Calculated properties

According to r2SCAN, InGa3As3N in Pm has an energy of formation of -0.34 eV/atom.

At the AFQMC level, Sr2H3Br in No. 164 shows a cohesive energy of 3.080 eV/atom.